compound; symmetry; method; result
Ga₂Rh₃Nb; P4/mmm, tetragonal; DFT (r2SCAN); "plasma frequency 5.3 eV; root-mean-square Fermi velocity 0.69 ×10⁶ m/s; electronic density of states N(E_F) for both spin directions 0.32 per eV per atom; λ_e-ph 0.35; λ_tr 0.36; λ_tr-weighted median phonon energy 15 meV"
Ba₂Sb; I4/mmm, tetragonal; PBEsol + SOC; "plasma frequency 2.2 eV; root-mean-square Fermi velocity 0.31 ×10⁶ m/s; Allen–Dynes logarithmically averaged phonon energy 6.3 meV; root-mean-square phonon energy ħω_2 weighted by electron–phonon coupling 7.2 meV; electron-phonon coupling constant λ times mean square phonon energy 40 meV²; phonon energy at which the cumulative electron-phonon coupling λ(ω) reaches half its total 5.6 meV"
NiYGe₂; Cmcm, orthorhombic; DFT (r2SCAN); "plasma frequency 4.6 eV; root-mean-square Fermi velocity 0.58 ×10⁶ m/s; Allen–Dynes logarithmically averaged phonon energy 14 meV; root-mean-square phonon energy ħω_2 weighted by electron–phonon coupling 17 meV; electron-phonon coupling constant λ times mean square phonon energy 150 meV²; phonon energy at which the cumulative electron-phonon coupling λ(ω) reaches half its total 14 meV"
AlGaZnHf; Pmmm, orthorhombic; PBEsol + SOC; "plasma frequency 5.9 eV; root-mean-square Fermi velocity 0.93 ×10⁶ m/s; electronic density of states N(E_F) for both spin directions 0.24 per eV per atom; λ_e-ph 0.21; λ_tr 0.23; λ_tr-weighted median phonon energy 16 meV"
A15 PtMo₃; Pm-3n, cubic; PBEsol + SOC; "plasma frequency 4.6 eV; root-mean-square Fermi velocity 0.35 ×10⁶ m/s; Allen–Dynes logarithmically averaged phonon energy 12 meV; root-mean-square phonon energy ħω_2 weighted by electron–phonon coupling 16 meV; electron-phonon coupling constant λ times mean square phonon energy 270 meV²; phonon energy at which the cumulative electron-phonon coupling λ(ω) reaches half its total 12 meV"
CuSr₂O₄; I4/mmm, tetragonal; DFT (r2SCAN); "plasma frequency 3.4 eV; root-mean-square Fermi velocity 0.61 ×10⁶ m/s; electronic density of states N(E_F) for both spin directions 0.15 per eV per atom; λ_e-ph 0.27; λ_tr 0.41; λ_tr-weighted median phonon energy 45 meV"
Co₂ZrSi₂; I4/mmm, tetragonal; DFT (r2SCAN); "Drude plasma frequency in the a direction 3.8 eV; plasma frequency ω_p along c 5.6 eV"
B2 ZnHo; -; DFT (r2SCAN); "plasma frequency 4.5 eV; root-mean-square Fermi velocity 0.42 ×10⁶ m/s; electronic density of states N(E_F) for both spin directions 1.00 per eV per atom; λ_e-ph 0.64; λ_tr 0.83; λ_tr-weighted median phonon energy 14 meV"
CaAuIn2; Cmcm; DFT (r2SCAN); "Drude plasma frequency in the a direction 5.0 eV; plasma frequency along the b axis 4.1 eV; plasma frequency ω_p along c 4.5 eV"
Sc₄Sb₃Se; Cmmm, orthorhombic; DFT (r2SCAN); "plasma frequency 3.5 eV; root-mean-square Fermi velocity 0.62 ×10⁶ m/s; electronic density of states N(E_F) for both spin directions 0.29 per eV per atom; λ_e-ph 0.19; λ_tr 0.24; λ_tr-weighted median phonon energy 22 meV"
Sn₄Pt₃; R-3m, rhombohedral; DFT (r2SCAN); "Drude plasma frequency in the a direction 6.7 eV; plasma frequency ω_p along c 4.6 eV"
AlCu₄Y; Cmmm, orthorhombic; DFT (r2SCAN); "plasma frequency 6.1 eV; root-mean-square Fermi velocity 0.68 ×10⁶ m/s; Allen–Dynes logarithmically averaged phonon energy 16 meV; root-mean-square phonon energy ħω_2 weighted by electron–phonon coupling 20 meV; electron-phonon coupling constant λ times mean square phonon energy 130 meV²; phonon energy at which the cumulative electron-phonon coupling λ(ω) reaches half its total 15 meV"